First-principles data

| Compound | System | Functional | Remark | Result |
|---|---|---|---|---|
| reaction CFClI2(g) + e⁻ → CClI2(g) + F⁻(g) | - | ωB97M-V//ωB97X-D3(BJ) | not checked against measurements | thermochemical onset at 0 K 1.03 eV |
| the reaction Ru(chd)(CO)3* → Ru(chd)(CO)2* + CO* on Al-terminated RuAl(100) | chd: 1,3-cyclohexadiene | RPBE//rev-vdW-DF2 | an adsorbed state has a lower form, perhaps behind a barrier; DFT didn't follow the whole path; the reactant is unbound in this method, so this means little | forward barrier E_a,fwd, referenced to the adsorbed reactant 0.64 eV |